First-principles data

Compound & Space group & System & Method & N(E) within ~0.4 eV of EF [states/eV per atom] \\
\hline
NbRu4Ta3 & P4/mmm, tetragonal & platinum dopant on a ruthenium site (site 4 of 4), Pt doping level: 12.5% & r²SCAN+SOC & 0.783 \\
Al8IrRh2 & P1, triclinic & neutral rhodium on the aluminum site (site 2 of 8), 33-atom supercell & r2SCAN & 0.296 \\
Ti3InN & C2/m & Si substituting for In, 1 in 6 & r²SCAN+SOC & 0.584 \\
AuBa2Si & R3m, rhombohedral & neutral silicon on the gold site, 28-atom supercell & HSEsol & 0.478 \\